Calculated properties

Crystal	Symmetry	Functional	Result
cubic scandium hafnium carbide (Sc3HfC3)	I4132	r2SCAN+rVV10	K0 131 GPa
orthorhombic intermetallic RhPdAuIn2	Cmmm	r2SCAN+rVV10	calculated density 12.51 g/cm^3; E_coh 4.28 eV atom⁻¹; DOS at the Fermi level 0.382 per eV per atom